Ni5Al (Pmmn, No. 59) by PBEsol => bulk elastic modulus 213 GPa
Pb2Ca2SbBiSe (I4mm, No. 107) by HSE12 => calculated band gap E_g 0.89 eV